{"compound": "isolated neutral Be–Cs atom pair", "system": "ΔE = E_pair − ΣE_atom, lowest electronic state identified", "method": "scalar-relativistic ωB97M-V", "remark": "not checked against measurements", "E_int at R = 0.9 Å [eV]": 87.53, "E_int at R = 1 Å [eV]": 61.59, "E_int at R = 1.1 Å [eV]": 43.61, "E_int at R = 1.2 Å [eV]": 30.84, "E_int at R = 1.3 Å [eV]": 21.83, "E_int at R = 1.4 Å [eV]": 15.57}
{"compound": "gaseous iPr", "system": "name: isopropyl radical", "method": "ωB97M-V//ωB97X-D3(BJ)", "cation relaxation energy (E_relaxed − E_neutral geometry) [eV]": -0.34}
{"compound": "rhombohedral ZrCl", "space_group": "R-3m", "method": "r2SCAN+rVV10//rev-vdW-DF2", "remark": "not checked against measurements; its phonons are doubtful", "enthalpy of formation at 298 K from solid Zr and Cl2 gas at 1 bar (harmonic approximation) [eV atom⁻¹]": -1.584}
{"compound": "aqueous cleavage of the Sn-O bond of Sn(OH)3-OGa(OH)2(H2O) (a cluster model of an oxide of In, Ga, Zn or Sn, such as IGZO or ITO) by H2O2 (keeping its O-O bond)", "system": "3 additional explicit water molecules, 1 M etchant, pathway in which the metal first binds the incoming group", "method": "ωB97M-V/SMD//B3LYP-D4", "remark": "this method missed its lab check; the change with temperature is unreliable; the metal has fewer neighbors than in many solids, so may react far more easily than its film; the metal may hold too few waters; ωB97M-V's barriers on metals are below measured ones; forms with a further bridge, which can be much lower, were left out", "ΔG‡(80 °C, largest rise from reactants or any earlier minimum) [kJ mol⁻¹]": 53.2, "log10 of the per-bond transition state theory rate in s⁻¹ at 80 °C in 1 M etchant": 5.0}
{"compound": "monoclinic InAl7N8", "space_group": "Cm", "system": "Ta_{In} defect, ordered alloy", "method": "DFT (r2SCAN)", "Bader charge of the Ta atom in charge state +2 [e]": 2.54, "Bader charge of the Ta atom in charge state +1 [e]": 2.17, "Bader charge of the Ta atom in charge state 0 [e]": 1.78}
{"compound": "shorted Hf0.5Zr0.5O2-based FeCAP (Pca21 phase, (111) orientation) with Rh(111) electrodes", "system": "6 cation planes thick, ordered alloy, fcc Rh strained to fit the film, abrupt single-domain model, polarization counted from cubic fluorite, polarized from bottom to top, with one O vacancy just under cation plane 2 from the bottom (by its place in the cubic fluorite), on a site that is threefold in the bulk, one per 45 Å², neutral cell, planes counted from the interface that the polarization points away from", "method": "r2SCAN+rVV10", "remark": "not checked against measurements; the defect is spread over several sites", "defect-induced Δ(E_band − E_F) in cation plane 1 [eV]": -0.32, "defect-induced Δ(E_band − E_F) in cation plane 2 [eV]": -0.31, "defect-induced Δ(E_band − E_F) in cation plane 3 [eV]": -0.28, "defect-induced Δ(E_band − E_F) in cation plane 4 [eV]": -0.13, "defect-induced Δ(E_band − E_F) in cation plane 5 [eV]": -0.08, "defect-induced Δ(E_band − E_F) in cation plane 6 [eV]": -0.03}
{"compound": "disordered RuO2 layer on Ru(0001), with 3.8 OH per nm² (a model of ruthenium's native oxide)", "system": "reaction Ru(tmm)(CO)3 → C7H5O3Ru* + H* (by C-H scission; Ru(tmm)(CO)3 = tricarbonyl(trimethylenemethane)ruthenium), 1.57 nm² cell", "method": "r2SCAN+rVV10", "remark": "this method missed its lab check on barriers; one patch of a glass that a learned potential made", "ΔE_TS (vs. separated reactants) [eV]": 0.30}
{"compound": "unsaturated Si bond (backing atoms Ge, Ge, O) in the vicinity of the boundary between HfO2/SiO2 and Si0.75Ge0.25(001) constrained to the Si in-plane lattice parameter", "system": "0.4 Å into the Si0.75Ge0.25 from interface 4, the lower (001) face of Si0.75Ge0.25 against SiO2, total charge 0, reaction: Si-H + HF → Si-F + H2", "method": "HSE06 + transition-state theory with a kT/h prefactor", "remark": "one path at one site in one model; the molecule starts bonded to another atom; an end point may not be fully relaxed; not checked against measurements", "base-10 logarithm of the zero-point-corrected forward rate in s⁻¹ at 125 °C": -9.5, "base-10 logarithm of the zero-point-corrected forward rate in s⁻¹ at 400 °C": -0.1}
{"compound": "hydrogen interstitial close to the amorphous HfO2/amorphous SiO2 interface", "system": "depth of 2.5 Å in amorphous SiO2 from interface 2, 1 O neighbor(s) in charge state +1, 1 Si neighbor(s) in charge state -1", "method": "hybrid DFT (HSE06)", "remark": "one site in one model", "net spin moment, q = +1 [Bohr magnetons]": 0.00, "distance from the H atom to its nearest bonded neighbor, O, in the +1 charge state [Å]": 0.965, "IAO partial charge on H (charge state +1) [e]": 0.43}
{"compound": "gaseous MnBr3", "system": "name: manganese tribromide", "method": "r2SCAN-D4//ωB97X-D3(BJ)", "remark": "not checked against measurements", "ionisation energy (vertical) [eV]": 9.75, "IE_ad (rearranged cation structure) [eV]": 9.96, "electron affinity (vertical) [eV]": 3.61, "adiabatic electron affinity [eV]": 4.13, "vertical detachment energy of the anion [eV]": 4.44}
{"compound": "amorphous indium-zinc oxide (1:5 In:Zn)", "system": "O atom (bonded to 4 Zn at 1.89 to 2.39 Å), pristine structure from quench run 2", "method": "HSE06 on r2SCAN geometries", "remark": "such values missed their lab check; a learned potential made the glass", "electric quadrupole coupling constant C_Q of the O-17 nucleus [MHz]": 3.08}
{"compound": "otherwise H-covered Ge(110)", "system": "reaction PH2C(CH3)3(g) → PH2* + C(CH3)3* (dissociative adsorption) at two bonded surface atoms (bare Ge and bare Ge), 1.36 nm² cell", "method": "RPBE//r2SCAN+rVV10", "remark": "not checked against measurements", "adsorption energy of the reactant before it reacts (negative values mean binding) [eV]": -0.25, "overall reaction energy, from the separated reactants to the product [eV]": 0.15}
{"compound": "a bilayer of WSSe (S-W-Se from the bottom) on WSSe (Se-W-S from the bottom) in AbA BcB stacking", "system": "sites lettered from the bottom, anions in capitals, doped by two symmetric gates, carriers at 300 K, atoms held fixed, steps are vacuum above minus below, each extrapolated to the plane midway between the outermost atoms", "method": "rev-vdW-DF2 with spin-orbit coupling", "remark": "the same calculation in r2SCAN+rVV10 missed its lab check", "electrostatic potential step at p = 3×10¹³ cm⁻² [mV]": -58.3, "electrostatic potential step at p = 1×10¹³ cm⁻² [mV]": -67.6, "electrostatic potential step at p = 0.3×10¹³ cm⁻² [mV]": -71.2, "potential jump at n = p = 0 [mV]": -72.8, "ΔV at n_e = 0.3×10¹³ cm⁻² [mV]": -64.7, "ΔV at n_e = 1×10¹³ cm⁻² [mV]": -49.5}
{"compound": "4H-SiC", "space_group": "P63mc", "system": "F on C's site next to a vacancy of Si, on the hexagonal site of Si and the quasi-cubic site of C, net spin 2 μB at charge +1 and 1 μB at charge 0, in a metastable form at charge 0", "method": "HISS", "remark": "such barriers missed their lab check, and real ones can be far lower", "Marcus barrier for conduction-band electron capture by the +1 charge state [eV]": 0.81, "E_b,p (classical, CC diagram, q = 0 before capture) [eV]": 2.25, "Marcus barrier for valence-band hole capture by the 0 charge state [eV]": 1.56}
{"compound": "electron-attachment-induced fragmentation of vapor-phase TaCl4I into TaCl3I⁻ and neutral Cl", "method": "r2SCAN-D4//ωB97X-D3(BJ)", "remark": "not checked against measurements", "thermodynamic energy threshold E_thr at 0 K [eV]": 1.81}
{"compound": "amorphous In-Ga-Zn oxide (In:Ga:Zn = 2:1:1)", "system": "In atom (with a share of the trapped electrons; neighbours O at 2.05, 2.13, 2.23 and 2.33 Å; nearest metal In at 2.72 Å; 5.37 Å from the defect) at interstitial H (charge -1; as a hydroxyl; nearest metals Zn at 2.5 Å, Zn at 2.6 Å, Ga at 2.7 Å, In at 2.8 Å and Ga at 3.0 Å)", "method": "DFT (r2SCAN)", "remark": "a learned potential made the glass; the structure isn't a minimum in HSE06; metals trap two of the electrons, and in HSE06 such forms are almost never as stable as charge +1; includes a lasting rearrangement of the glass", "sphere-projected s population difference for the same atom (defective minus defect-free)": 0.08}
{"compound": "clean NiAl(110)", "system": "O atom (bonded to C; O-C 1.15 Å; one of 2 alike) of intact adsorbed Co(CO)3(NO), adsorbed at a surface density of 1.08 × 10¹⁴ per cm²", "method": "RPBE ΔSCF on r2SCAN+rVV10 geometries", "remark": "not checked against measurements", "O 1s XPS chemical shift referenced to O bonded to C in the free Co(CO)3(NO) molecule after addition of the adsorbate-free surface's work function [eV]": -2.85}
{"compound": "clean Mo(110) surface", "system": "reaction Hf(NMe2)4 → C8H23HfN4* + H* (by C-H scission; Hf(NMe2)4 = tetrakis(dimethylamido)hafnium) at a full inhibitor layer of bis(dimethylamino)dimethylsilane (bound by SiMe2(NMe2)2 → SiC6H17N2* + ½ H2; 2.0 per nm²), less one molecule per cell,, 1.54 nm² surface unit cell, gas-phase pressure of 10 Pa", "method": "transition-state theory on optB88-vdW//r2SCAN+rVV10", "remark": "not checked against measurements; an unconfirmed saddle; the inhibitors move aside, over an unknown barrier; with estimated vibrations", "activation energy of the reaction from the adsorbed state, from the local Arrhenius slope at 250 °C [eV]": 0.72, "log10 of the first-order rate constant for reaction of the adsorbed species, in s⁻¹, at 250 °C": 6.2, "decadic logarithm of the reverse reaction rate constant, k in s⁻¹, at 250 °C": 2.0, "base-10 logarithm of the reactive sticking coefficient, 250 °C": -3.4}
{"compound": "monoclinic As2Se3", "space_group": "C2/m", "system": "W_{As} defect, 4i site, CN = 6 (Se), d_avg = 2.68 Å, optimal growth limit for incorporation, with μ_W − μ_W(elemental) = -1.43 eV and μ_As − μ_As(elemental) = 0 eV", "method": "r2SCAN+rVV10 with HSE06 band edges", "remark": "not checked against measurements", "E_form at the VBM (q = +3) [eV]": 0.22, "E_form at the VBM (q = +2) [eV]": 0.61, "E_form at the VBM (q = +1) [eV]": 1.00, "E_form at the VBM (q = 0) [eV]": 1.77, "E_form at the VBM (q = -1) [eV]": 2.58, "E_form at the VBM (q = -2) [eV]": 3.59}
{"compound": "reaction C2HF5⁺(g) → CHF2CF2⁺(g) + F(g)", "system": "parent molecule: pentafluoroethane", "method": "ωB97M-V//ωB97X-D3(BJ)", "remark": "not checked against measurements", "energy change on dissociation at 0 K [eV]": 2.30}
{"compound": "amorphous oxide with a metal composition of In:Ga:Zn = 2:2:1", "system": "Zn atom (neighbours O at 1.91, 1.97, 2.00 and 2.07 Å; nearest metal Ga at 3.11 Å; 2.37 Å from the defect) at interstitial H (charge +1; as a hydroxyl; nearest metals Zn at 2.4 Å, Zn at 2.4 Å, In at 2.7 Å, In at 3.4 Å and Ga at 3.5 Å)", "method": "LAK on r2SCAN geometries", "remark": "such values missed their lab check; a learned potential made the glass", "⁶⁷Zn quadrupole coupling C_Q (eQV_zz/h) [MHz]": -16.3, "η (EFG)": 0.61}
{"compound": "isolated neutral Ne–Ba atom pair", "system": "lowest state found, head-on (180° c.m. scattering), c.m. energies", "method": "scalar-relativistic Hartree-Fock", "remark": "not checked against measurements", "minimum internuclear distance at a collision energy of 1 eV [Å]": 2.312, "minimum internuclear distance at a collision energy of 3 eV [Å]": 1.977, "minimum internuclear distance at a collision energy of 10 eV [Å]": 1.631, "minimum internuclear distance at a collision energy of 30 eV [Å]": 1.304, "minimum internuclear distance at a collision energy of 100 eV [Å]": 0.989, "minimum internuclear distance at a collision energy of 300 eV [Å]": 0.756}
{"compound": "amorphous oxide with a metal composition of In:Ga:Zn = 3:1:2", "system": "Ga atom (bonded to 4 O; 3.42 Å from the defect) at an O vacancy holding two H (charge +2; as one H on metal and a hydroxyl; the missing O was bonded to 1 In, 1 Ga and 2 Zn; nearest metals Zn at 1.7 Å, Ga at 2.0 Å, Zn at 2.1 Å, In at 3.0 Å and Ga at 3.4 Å)", "method": "LAK on r2SCAN geometries", "remark": "such values missed their lab check; a learned potential made the glass; includes a lasting rearrangement of the glass", "⁷¹Ga quadrupole coupling constant (C_Q) [MHz]": -14.2}
{"compound": "the aqueous cleavage of the Si-Si bond of Si(OH)3-SiH3 (a cluster model of silicon) by water (helped by HF)", "system": "3 further explicit waters, etchant at 1 mol/L, associative path", "method": "LC-ωPBE-D3(BJ)/SMD//B3LYP-D4", "remark": "this method missed its lab check; the change with temperature is unreliable", "log10 of the per-bond transition state theory rate in s⁻¹ at 80 °C in 1 M etchant": -6.5}
{"compound": "gas-phase dissociative ionization e⁻ + MgH(OMe) → MgH⁺ + OCH3 + 2 e⁻", "method": "r2SCAN-D4//ωB97X-D3(BJ)", "remark": "not checked against measurements", "thermodynamic energy threshold E_thr at 0 K [eV]": 10.96}
{"compound": "amorphous indium-gallium oxide (3:1 In:Ga)", "system": "O atom (bonded to 2 In and 1 Ga; 3.39 Å from the defect) at an O vacancy holding one H (charge -1; as H on metal; the missing O was bonded to 3 In and 1 Ga; nearest metals In at 2.1 Å, Ga at 2.2 Å, In at 2.5 Å, In at 2.7 Å and In at 3.7 Å)", "method": "HSE06 on r2SCAN geometries", "remark": "such values missed their lab check; a learned potential made the glass; it may ionize in a larger cell; metals trap two of the electrons, and in HSE06 such forms are almost never as stable as charge +1", "electric quadrupole coupling constant C_Q of the O-17 nucleus [MHz]": 5.99}
{"compound": "Ru in place of one N atom 4.3 Å below the TiN(100) surface", "method": "BEEF-vdW on rescaled rev-vdW-DF2 geometries", "remark": "the same calculation in rev-vdW-DF2 missed its lab check on pure metals", "substitution energy (Ru taken from solid Ru, N returned to gaseous NH3 minus 3/2 H2) [eV]": 7.15}
{"compound": "amorphous Si-O-C network in which 9% of the atoms are C and none are H (model stoichiometry Si42C10O64)", "system": "one Ne atom, lowest-energy interstitial site of one cell, centre 3 Å from the nearest pristine host atom, shortest contact with the host Ne···O 3.01 Å", "method": "r2SCAN on r2SCAN+rVV10 geometries", "remark": "not checked against measurements; the glass is a bond-switching model", "solution energy E_sol (gas-phase reference, negative = bound) [eV]": -0.06}
{"compound": "second transition state in the aqueous cleavage of the Si-Ge bond of Si(GeH3)(OH)2-GeH3 (a cluster model of SiGe) by water (helped by F⁻)", "system": "3 further explicit waters, etchant at 1 mol/L, direct path with no adduct; at this point: H transfer", "method": "B3LYP-D4/C-PCM", "Si–Ge(leaving group) distance [Å]": 4.421, "magnitude of the imaginary vibrational frequency [cm⁻¹]": 932}
{"compound": "a-InGaZnO4 model prepared by cooling at 270 K/ps", "system": "O atom (bonded to 2 Ga and 2 Zn; 3.54 Å from the defect) at an O vacancy holding one H (charge -1; as H on metal; the missing O was bonded to 1 In, 1 Ga and 1 Zn; nearest metals Zn at 1.6 Å, In at 2.0 Å, Ga at 2.5 Å, Zn at 3.1 Å and Zn at 3.5 Å)", "method": "LAK on r2SCAN geometries", "remark": "such values missed their lab check; a learned potential made the glass; it may ionize in a larger cell; metals trap two of the electrons, and in HSE06 such forms are almost never as stable as charge +1; includes a lasting rearrangement of the glass", "electric quadrupole coupling constant C_Q of the O-17 nucleus [MHz]": -2.34}
{"compound": "β-Si3N4(0001) with 6.0 NH2/nm² and 6.0 NH/nm²", "system": "band of the symmetric N-H stretch of weakly hydrogen-bonded NH2 bonded to Si (2 modes per cell) at the reacting site after the step N-H* + Si(nPr)Cl3 → N-Si(nPr)Cl2* + HCl, A_cell = 1.5 nm²", "method": "rev-vdW-DF2", "remark": "not checked against measurements; the product may have lower forms", "IR intensity per cell from the dynamic dipole normal to the surface [km/mol]": 9.6}
{"compound": "hydroxyl-covered wurtzite-type ZnO(0001) bearing 5.6 bridge-bonded OH groups per square nanometer", "system": "S atom (in SH; bonded to H, and to Zn of the surface; accepting an H bond from O) of reacted H2S (split into SH (on Zn) and H (on O)), adsorbed at a surface density of 0.92 × 10¹⁴ per cm²", "method": "HSE06 ΔSCF on r2SCAN+rVV10 geometries", "remark": "not checked against measurements; the slab has an unscreened polarization field; other products may be lower", "ΔBE(S 2p3/2) vs. gas-phase H2S (reference S bonded to 2 H) [eV]": -4.90}